Simulation summary

amorphous InGaZnO4 of low density (5.53 g/cm³), Zn atom (with a share of the trapped electrons; neighbours O at 1.95 Å; H at 1.67 Å; nearest metal In at 2.56 Å; 1.22 Å from the defect) at an O vacancy holding one H (charge -1; as H on metal; the missing O was bonded to 1 In and 2 Zn; nearest metals Zn at 1.2 Å, In at 1.9 Å, Zn at 2.1 Å, Ga at 3.1 Å and Zn at 3.7 Å) | r2SCAN (remark: such values missed their lab check; a learned potential made the glass; metals trap two of the electrons, and in HSE06 such forms are almost never as stable as charge +1; includes a lasting rearrangement of the glass) | quadrupole coupling C_Q of ⁶⁷Zn 40.8 MHz | field-gradient asymmetry η 0.10